Calculated properties

LAK on r²SCAN geometries predicts that an In atom (neighbours O at 2.06, 2.11, 2.13, 2.20, 2.26 and 2.39 Å; nearest metal In at 3.07 Å; 5.12 Å from the defect) at an O vacancy (charge +1; the missing O was bonded to 1 In, 1 Ga and 2 Zn; nearest metals Ga at 1.8 Å, Zn at 2.1 Å, Zn at 2.5 Å, In at 2.6 Å and Ga at 3.5 Å) in a-InGaZnO₄ cooled at a rate of 3 × 10¹² K/s (remark: a learned potential made the glass; it may ionize in a larger cell; this form is never the stable one in HSE06) has a net s spin on the atom (in its PAW sphere) of 0.003 electrons, a net p spin on the atom (in its PAW sphere) of 0.002 electrons and a net d spin on the atom (in its PAW sphere) of 0.001 electrons.